Computed values

monoclinic CsBSe$_{3}$ [P2$_{1}$/c] by r2SCAN meta-GGA => electron self-trapping energy 0.94 eV, depth of the self-trapped electron's level 1.86 eV
tetragonal tricadmium silicate [P4/nmm] by r2SCAN meta-GGA (remark: no self-trapped carrier was found) => electron self-trapping energy 0.00 eV, self-trapping energy of an electron on a metal or metalloid 0.00 eV
orthorhombic perovskite strontium zirconate [Pnma] by r2SCAN meta-GGA (remark: no self-trapped carrier was found) => electron self-trapping energy 0.00 eV, self-trapping energy of an electron on a metal or metalloid 0.00 eV
tetragonal SnGeO$_{4}$ [I4$_{1}$md] by r2SCAN meta-GGA (remark: no self-trapped carrier was found) => electron self-trapping energy 0.00 eV, self-trapping energy of an electron on a metal or metalloid 0.00 eV
delafossite CuGaO2 [R-3m] by r2SCAN meta-GGA (remark: no self-trapped carrier was found) => electron self-trapping energy 0.00 eV
Sr3Sn2O7 [Cmcm] by r2SCAN meta-GGA (remark: no self-trapped carrier was found) => electron self-trapping energy 0.00 eV, self-trapping energy of an electron on a metal or metalloid 0.00 eV
brownmillerite barium indate by r2SCAN meta-GGA (remark: no self-trapped carrier was found) => electron self-trapping energy 0.00 eV
sodium niobate (phase Q) by r2SCAN meta-GGA (remark: no self-trapped carrier was found) => electron self-trapping energy 0.00 eV
monoclinic Ta$_{12}$MoO$_{33}$ [C2] by r2SCAN meta-GGA (remark: no self-trapped carrier was found) => electron self-trapping energy 0.00 eV
monoclinic SnNbO$_{4}$ [Cm] by r2SCAN meta-GGA (remark: no self-trapped carrier was found) => electron self-trapping energy 0.00 eV
tetragonal germanium ditelluride [I$\bar{4}$2d] by r²SCAN+rVV10 (remark: no self-trapped carrier was found) => electron self-trapping energy 0.00 eV, self-trapping energy of an electron on a metal or metalloid 0.00 eV
monoclinic Na$_{2}$UTiO$_{6}$ [P2$_{1}$/c] by r2SCAN meta-GGA => electron self-trapping energy 0.78 eV, depth of the self-trapped electron's level 1.51 eV